DFT results

Q: What does SCAN+rVV10 give for rhombohedral CuGeAsS (R3m, rhombohedral)?
A: The density of states within about 0.4 eV of the Fermi level is 0.098 states/eV per atom.

Q: What does DFT (LDA) give for orthorhombic Ti2ZnN (Cmcm, orthorhombic)?
A: The density of states within about 0.4 eV of the Fermi level is 0.557 states/eV per atom.

Q: What does TM give for orthorhombic Ti2In (Cmcm, orthorhombic)?
A: The density of states within about 0.4 eV of the Fermi level is 1.035 states/eV per atom.

Task: estimate the hybrid DFT (HSE06) result for orthorhombic Ta2Nb2FePt (Cmme, orthorhombic) (m/n superlattice, m = 1, n = 1).
Answer: density of states within about 0.4 eV of the Fermi level 0.613 states/eV per atom

Task: estimate the DFT-PBEsol result for tetragonal FeCo2Ir2ZnGa2 (P4mm, tetragonal) (m/n superlattice, m = 1, n = 1).
Answer: density of states within about 0.4 eV of the Fermi level 0.470 states/eV per atom, spin polarisation near the Fermi level -12.11 %, largest spin moment on one atom 2.814 μB, magnetocrystalline anisotropy (positive for an easy axis) -0.211 meV/atom, magnetocrystalline anisotropy per volume (positive for an easy axis) -2.734 MJ/m³ and orbital moment of the most magnetic element 0.064 μB

Task: estimate the GAM result for orthorhombic NdCo2Cd (Pmma, orthorhombic) (remark: doubtful).
Answer: density of states within about 0.4 eV of the Fermi level 2.718 states/eV per atom

Task: estimate the TASK result for YNiCuCd (R3m).
Answer: density of states within about 0.4 eV of the Fermi level 0.532 states/eV per atom

Q: What does DFT-PBEsol give for orthorhombic Hf4ZrTiN2 (Cmmm, orthorhombic) (m/n superlattice, m = 1, n = 1)?
A: The density of states within about 0.4 eV of the Fermi level is 0.597 states/eV per atom.

Task: estimate the DFT (LDA) result for trigonal ScAlTe2 (P-3m1, trigonal) (m/n superlattice, m = 4, n = 4).
Answer: density of states within about 0.4 eV of the Fermi level 0.491 states/eV per atom

Task: estimate the DFT (LDA) result for cubic Fe6SiGe (Pm-3, cubic) (m/n superlattice, m = 1, n = 1).
Answer: density of states within about 0.4 eV of the Fermi level 0.926 states/eV per atom, spin polarisation near the Fermi level 6.12 %, shear modulus (Hill average) 99.13 GPa, Young's modulus (Hill average) 257.9 GPa, highest zone-centre vibration of the computed cell 401.6 cm⁻¹ and largest spin moment on one atom 1.912 μB

Q: What does GFN1-xTB (tight binding) give for monoclinic AgCuAuI2Br2 (C2, monoclinic) (m/n superlattice, m = 1, n = 1) (remark: doubtful: it relaxed to a cell whose proportions differ from the given one's by over 8%)?
A: The density of states within about 0.4 eV of the Fermi level is 1.480 states/eV per atom.

Q: What does TASK give for YZn2AlGa (P4/nmm) (1 + 1 superlattice)?
A: The density of states within about 0.4 eV of the Fermi level is 0.225 states/eV per atom.

Q: What does HSEsol give for orthorhombic Ca2Pd2Ga (Fdd2, orthorhombic)?
A: The density of states within about 0.4 eV of the Fermi level is 0.374 states/eV per atom.

Task: estimate the DFT (r2SCAN) result for orthorhombic cobalt monosilicide (Pmmn, orthorhombic).
Answer: density of states within about 0.4 eV of the Fermi level 0.482 states/eV per atom, spin polarisation near the Fermi level -7.10 % and largest spin moment on one atom 0.625 μB

Q: What does WC give for trigonal MnFeW2P4 (P-3m1, trigonal) (m/n superlattice, m = 1, n = 1)?
A: The density of states within about 0.4 eV of the Fermi level is 0.604 states/eV per atom, the spin polarisation near the Fermi level is -6.92 % and the largest spin moment on one atom is 1.615 μB.

Task: estimate the DFT (r2SCAN) result for hexagonal ZrPt2Ga (P6_3/mmc, hexagonal).
Answer: density of states within about 0.4 eV of the Fermi level 0.411 states/eV per atom

Q: What does SCAN+rVV10 give for TaMnO2F4 (P4/mmm) (2 + 2 superlattice) (remark: not the ground state)?
A: The density of states within about 0.4 eV of the Fermi level is 0.163 states/eV per atom, the spin polarisation near the Fermi level is 53.57 % and the largest spin moment on one atom is 3.379 μB.

Task: estimate the hybrid DFT (HSE06) result for tetragonal YGaSiGe (P4/mmm, tetragonal) (m/n superlattice, m = 2, n = 2).
Answer: density of states within about 0.4 eV of the Fermi level 0.361 states/eV per atom

Task: estimate the SCAN+rVV10 result for Ba2ZrNbO6 (P4/mmm) (1 + 1 superlattice).
Answer: density of states within about 0.4 eV of the Fermi level 0.243 states/eV per atom

Task: estimate the DFT-PBEsol result for rhombohedral LaPrCu2O6 (R-3, rhombohedral) (m/n superlattice, m = 2, n = 2).
Answer: density of states within about 0.4 eV of the Fermi level 0.815 states/eV per atom, spin polarisation near the Fermi level 62.51 % and largest spin moment on one atom 1.454 μB

Q: What does DFT-PBEsol give for LaNiGe2 (Cmcm)?
A: The density of states within about 0.4 eV of the Fermi level is 0.441 states/eV per atom.

Task: estimate the DFT (r2SCAN) result for Y3Ru2Zn (P4/mmm) (remark: doubtful: the average over energy may be far from the value at the Fermi level itself, and can even change the other way).
Answer: density of states within about 0.4 eV of the Fermi level 0.599 states/eV per atom

Task: estimate the LDA+SOC result for cubic Cr4CoRh (F-43m, cubic) (m/n superlattice, m = 1, n = 1).
Answer: density of states within about 0.4 eV of the Fermi level 1.019 states/eV per atom

Q: What does DFT (r2SCAN) give for Nb2Cd3Ir3 (R-3m) (1 + 1 superlattice)?
A: The density of states within about 0.4 eV of the Fermi level is 0.680 states/eV per atom.

Q: What does DFT (LDA) give for L1₂-ordered Pt3Ag?
A: The density of states within about 0.4 eV of the Fermi level is 0.923 states/eV per atom.

Task: estimate the hybrid DFT (HSE06) result for AuCd-type MoPt.
Answer: density of states within about 0.4 eV of the Fermi level 0.438 states/eV per atom

Q: What does HSE06+D3(BJ) give for trigonal vanadium disulfide (P-3m1, trigonal)?
A: The density of states within about 0.4 eV of the Fermi level is 0.436 states/eV per atom.

Task: estimate the DFT-PBEsol result for B8 aluminum phosphide.
Answer: density of states within about 0.4 eV of the Fermi level 0.200 states/eV per atom, shear modulus (Hill average) 49.77 GPa, Young's modulus (Hill average) 129.8 GPa, elastic constant C11 177.6 GPa, elastic constant C12 72.95 GPa and elastic constant C13 75.63 GPa

Task: estimate the v2-sregTM result for cubic IrPtAl2 (Fm-3m, cubic) (m/n superlattice, m = 1, n = 1).
Answer: density of states within about 0.4 eV of the Fermi level 0.533 states/eV per atom

Q: What does r²SCAN-L give for TaNbN2 (Pmma) (3 + 3 superlattice)?
A: The density of states within about 0.4 eV of the Fermi level is 0.186 states/eV per atom.

Q: What does hybrid DFT (HSE06) give for tetragonal In2SbAs (P4/nmm, tetragonal) (m/n superlattice, m = 2, n = 2)?
A: The density of states within about 0.4 eV of the Fermi level is 0.464 states/eV per atom.

Q: What does DFT (r2SCAN) give for tetragonal Mg2YGe2 (I4/mmm, tetragonal)?
A: The density of states within about 0.4 eV of the Fermi level is 0.384 states/eV per atom.